With r2SCAN+rVV10, we obtain for the MnP-type NiSi(010) / one sheet of h-BN / MnP-type NiSi(010) junction (listed from the bottom up, matched at 3:16:3 surface cells, strained by up to 2%, each crystal's close-packed rows turned from the last one's by 10° then 10°, taking the sheet's zigzag rows) (remark: the same calculation in r2SCAN missed its lab check; an idealized interface; a layer is distorted or partly rebuilt; a lower structure may exist) a work of adhesion (between the h-BN and the upper NiSi) of 0.55 J/m².